{"formula": "Ru5Pt", "sg": "P-62m", "xc": "DFT-r2SCAN", "N(E_F) with SOC [per eV per atom]": 0.75, "spin-orbit-corrected cohesive energy E_coh [eV per atom]": 5.94}
{"formula": "CoPdPt4", "sg": "P4/mmm", "xc": "DFT-r2SCAN", "N(E_F) with SOC [per eV per atom]": 1.20}
{"formula": "HfFeGe2", "sg": "Pbam", "xc": "DFT-r2SCAN", "N(E_F) with SOC [per eV per atom]": 0.42}
{"formula": "ZrPd3Au4", "sg": "Immm", "xc": "DFT-r2SCAN", "N(E_F) with SOC [per eV per atom]": 0.30}
{"formula": "Ba2PtAu6Zn", "sg": "C2/m", "xc": "DFT-r2SCAN", "N(E_F) with SOC [per eV per atom]": 0.38}
{"formula": "K2Tl2IrO6", "sg": "C2/m", "xc": "DFT-r2SCAN", "N(E_F) with SOC [per eV per atom]": 0.28}
{"formula": "Mn3Rh4Sn", "sg": "I4/mmm", "xc": "DFT-r2SCAN", "N(E_F) with SOC [per eV per atom]": 0.49}
{"formula": "Ta4GeSiC2", "sg": "P-6m2", "xc": "DFT-r2SCAN", "N(E_F) with SOC [per eV per atom]": 0.29}
{"formula": "La2InSn8", "sg": "P4/mmm", "xc": "DFT-r2SCAN", "N(E_F) with SOC [per eV per atom]": 0.52}
{"formula": "K3AgTe4", "sg": "Immm", "xc": "r2SCAN+rVV10", "N(E_F) with SOC [per eV per atom]": 0.30}
{"formula": "BaSr2Pt9", "sg": "R-3m", "xc": "DFT-r2SCAN", "N(E_F) with SOC [per eV per atom]": 0.51}
{"formula": "Hf2Zn3Ga", "sg": "Fmmm", "xc": "DFT-r2SCAN", "N(E_F) with SOC [per eV per atom]": 0.38}
{"formula": "V5W5Si6", "sg": "Amm2", "xc": "DFT-r2SCAN", "N(E_F) with SOC [per eV per atom]": 0.66, "spin-orbit-corrected cohesive energy E_coh [eV per atom]": 6.00}
{"formula": "Ba2Sr6IrPt", "sg": "Fm-3m", "xc": "DFT-r2SCAN", "N(E_F) with SOC [per eV per atom]": 0.85}
{"formula": "SrAuZn3", "sg": "I4mm", "xc": "DFT-r2SCAN", "N(E_F) with SOC [per eV per atom]": 0.50}
{"formula": "TmPtGa", "sg": "Pnma", "xc": "DFT-r2SCAN", "N(E_F) with SOC [per eV per atom]": 0.41}
{"formula": "Ni2Pt9Zn", "sg": "P4/mmm", "xc": "DFT-r2SCAN", "N(E_F) with SOC [per eV per atom]": 1.10, "spin-orbit-corrected cohesive energy E_coh [eV per atom]": 4.91}
{"formula": "BiSb7", "sg": "Pm", "xc": "r2SCAN+rVV10", "N(E_F) with SOC [per eV per atom]": 0.07}
{"formula": "TaRh2", "sg": "Cmmm", "xc": "DFT-r2SCAN", "N(E_F) with SOC [per eV per atom]": 0.40, "spin-orbit-corrected cohesive energy E_coh [eV per atom]": 6.65}
{"formula": "Mg2Pd8Te", "sg": "Immm", "xc": "DFT-r2SCAN", "N(E_F) with SOC [per eV per atom]": 0.33}
{"formula": "Pd4Au3Pb", "sg": "I4/mmm", "xc": "DFT-r2SCAN", "N(E_F) with SOC [per eV per atom]": 0.41}
{"formula": "Rh2IrGa4", "sg": "Cmmm", "xc": "DFT-r2SCAN", "N(E_F) with SOC [per eV per atom]": 0.39}
{"formula": "TiAu2Zn3", "sg": "C2/m", "xc": "DFT-r2SCAN", "N(E_F) with SOC [per eV per atom]": 0.36}
{"formula": "Sr3CaAu6Sn4", "sg": "R-3m", "xc": "DFT-r2SCAN", "N(E_F) with SOC [per eV per atom]": 0.36}